Calculated properties

compound; symmetry; functional; result
YAuS2; P-421m, No. 113; r²SCAN; "crystal density 6.72 g/cm^3; decomposition energy ΔEd (compound minus competing phases) 128 meV/atom; E_coh per atom 4.78 eV atom⁻¹"
Nb6MoC6; R-3, No. 148; r²SCAN; "crystal density 7.75 g/cm^3; E_coh per atom 7.48 eV atom⁻¹; total density of states (TDOS) at EF 0.396 per eV per atom"
KLiO2; P63/mmc, No. 194; r2SCAN+rVV10; "crystal density 2.59 g/cm^3; decomposition energy ΔEd (compound minus competing phases) 77 meV/atom; E_coh per atom 3.42 eV atom⁻¹"
KAgTe; Pnma, No. 62; r2SCAN+rVV10; "crystal density 5.36 g/cm^3; E_coh per atom 2.93 eV atom⁻¹"
elpasolite dicesium sodium yttrium hexachloride; -; r2SCAN+rVV10; "crystal density 3.25 g/cm^3; decomposition energy ΔEd (compound minus competing phases) -30 meV/atom; E_coh per atom 4.03 eV atom⁻¹"
ZrZnGa2; P4/mmm, No. 123; r²SCAN; "crystal density 7.43 g/cm^3; decomposition energy ΔEd (compound minus competing phases) -11 meV/atom; E_coh per atom 3.74 eV atom⁻¹; total density of states (TDOS) at EF 0.24 per eV per atom"
Ni6Be5Si4; P31m, No. 157; r²SCAN; "crystal density 5.25 g/cm^3; decomposition energy ΔEd (compound minus competing phases) 15 meV/atom; E_coh per atom 4.80 eV atom⁻¹; total density of states (TDOS) at EF 0.22 per eV per atom"
Ca4Ga2As2S3; R3m, No. 160; r²SCAN; "crystal density 3.55 g/cm^3; decomposition energy ΔEd (compound minus competing phases) 76 meV/atom; E_coh per atom 4.22 eV atom⁻¹"